{"compound": "TiSi", "space_group": "Pnma", "system": "Ag impurity, element-rich limits at μi = μi(pure element) or where a vacancy formation energy reaches zero, other compounds neglected", "method": "PBEsol on r²SCAN geometries", "remark": "the same calculation in r2SCAN missed its lab check", "equilibrium activation energy of diffusion by Ti vacancies, from its most stable site (Ti-rich) [eV]": 8.84, "equilibrium activation energy of diffusion by Ti vacancies, from its most stable site (Si-rich) [eV]": 4.63}
{"compound": "product complex of the gas-phase ligand exchange Nb((CH3)3CN)(N(CH3)2)3 + SiH2I2 → Nb((CH3)3CN)(N(CH3)2)2I + SiH2IN(CH3)2", "system": "S = 0", "method": "PBE0-D3(BJ)//ωB97X-D3(BJ)", "remark": "not checked against measurements", "enthalpy at 298 K relative to the separated reactants [kJ/mol]": -158.7}
{"compound": "polar orthorhombic (Pca21) ZrO2 with N on 3.12% of the anion sites and compensating vacancies on 1.56% of the O sites", "system": "(001) film at +2% biaxial strain, Zr32O61N2 cell, lowest unconstrained path found for polarization reversal in 32 formula units", "method": "r²SCAN+rVV10", "remark": "not checked against measurements; the path passes a structure below both polar states", "switching barrier [meV per formula unit]": 18.8}
{"compound": "amorphous ternary oxide containing gallium and zinc in a mole ratio of 1 to 1", "system": "O atom (bonded to 2 Ga and 2 Zn; to 2 Ga and 1 Zn without the defect; 2.90 Å from the defect) at interstitial H (charge +1; as a hydroxyl; nearest metals Zn at 2.5 Å, Ga at 2.5 Å, Zn at 2.5 Å, Zn at 2.6 Å and Ga at 2.8 Å)", "method": "DFT (r2SCAN)", "remark": "such values missed their lab check; a learned potential made the glass; includes a lasting rearrangement of the glass", "quadrupole coupling C_Q of ¹⁷O [MHz]": -2.63, "field-gradient asymmetry η": 0.62}
{"compound": "HfZrO₄", "space_group": "Pc", "system": "Ga-La pair (GaHf–LaZr), polar orthorhombic phase, Hf and Zr in alternate (001) planes, charge -1, spin 1/2, about C1 symmetry, nucleus: Hf with 7 O at 2.02 to 2.31 Å, 2.12 Å from the atom with the most spin", "method": "hybrid DFT (HSE06)", "remark": "this charge is never the stable one; the isotropic part lacks core polarization", "principal ¹⁷⁷Hf hyperfine value (smallest in size) [MHz]": -2.50, "principal ¹⁷⁷Hf hyperfine value (middle in size) [MHz]": -6.34, "principal ¹⁷⁷Hf hyperfine value (largest in size) [MHz]": -6.88}
{"compound": "commensurately strained Al₀.₂₅Ga₀.₇₅As on (001) GaAs", "system": "Al atom (bonded to 1 H at 1.70 Å and 4 As at 2.44 to 2.76 Å; bonded to the added H; 3.9 Å into the Al0.25Ga0.75As from the interface) at interstitial H (charge -1; 4.8 Å into the Al0.25Ga0.75As from the interface) in a stack", "method": "r²SCAN ΔSCF on HSE06 geometries", "remark": "atoms' shifts narrowly missed their lab check; one small model of the interface; the alloy is an ordered stand-in; the frozen core made Al's shifts 12% off in test molecules", "core-level Al 2p binding-energy shift (relative to the mean line inside the Al0.25Ga0.75As without the defect) [eV]": -0.74}
{"compound": "(In, Y)-codoped w-AlN with In on 4.17% and Y on 4.17% of cation sites", "system": "fully relaxed, one Al₄₄In₂Y₂N₄₈ SQS, uniform switching through the layered hexagonal (P6_3/mmc) structure", "method": "r²SCAN+rVV10", "volume per cation site (at the transition state) [Å³]": 20.48, "c/a ratio (at the transition state)": 1.285, "calculated band gap (at the transition state) [eV]": 3.26}
{"compound": "monoclinic ZrO₂", "system": "N-Y pair (NO–YZr), charge +3, spin 1/2, on the O site with 3 Zr at a mean 2.09 Å, about C1 symmetry, nucleus: O with 4 Zr at 2.13 to 2.27 Å, 2.56 Å from the atom with the most spin", "method": "hybrid DFT (HSE06)", "net p spin on the atom (in its PAW sphere) [electrons]": 0.014}
{"compound": "polar o-ZrO₂ with 6.25% of the cations replaced by Ga and 1.56% of the O sites left vacant as compensation", "system": "film orientation (111), biaxial strain 0%, one Zr₃₀Ga₂O₆₃ SQS, switching path: uniform, polar ↔ spacer layer swap", "method": "DFT (LDA)", "remark": "not checked against measurements", "switching barrier [meV per formula unit]": 29.2, "energy of the reversed state relative to the start, with the dopants left in place [meV per formula unit]": 24.5, "spontaneous polarization (half the charge switched along c) [μC/cm²]": 44.7}
{"compound": "adsorbate-free Mo(110)", "system": "Co atom (in C5H5Co; bonded to 5 C, and to 4 Mo of the surface) of the adsorbed product of the step CoCp2 → Co(C5H5)* + C5H5*, coverage 0.89 × 10¹⁴ cm⁻²", "method": "PBEsol ΔSCF on r²SCAN+rVV10 geometries", "remark": "its lab check passed, but had no case like this; its calibration, in a metal, may not carry over; the product may have lower forms; less sure for a transition metal in a compound", "core-level Co 2p3/2 binding energy (from the Fermi level, calibrated to one measured line) [eV]": 778.63}
{"compound": "AlAs (F-43m) with Zn replacing 3.12% of the Al atoms (6.8×10²⁰ cm⁻³)", "system": "neutral dopants in a periodic supercell, undoped r2SCAN lattice parameters, without SOC", "method": "HSE06 on r²SCAN geometries", "remark": "not checked against measurements", "band velocity relative to the undoped band's (corrected for the array's band folding, at the Fermi surface)": 1.01, "spectral weight kept by the unfolded band (at the Fermi surface) [%]": 86, "share of the band on Zn (at the Fermi surface) [%]": 3.4, "share of the band on the replaced atom before doping (at the Fermi surface) [%]": 0.5}
{"compound": "amorphous ternary oxide containing indium and zinc in a mole ratio of 1 to 1", "system": "O atom (bonded to 3 In and 1 Zn; 2.00 Å from the defect) at an O vacancy (charge +2; the missing O was bonded to 1 In and 3 Zn; nearest metals In at 1.9 Å, Zn at 2.2 Å, Zn at 2.6 Å, Zn at 3.0 Å and Zn at 3.3 Å)", "method": "LAK on r²SCAN geometries", "remark": "such values missed their lab check; a learned potential made the glass; includes a lasting rearrangement of the glass", "quadrupole coupling C_Q of ¹⁷O [MHz]": -3.38}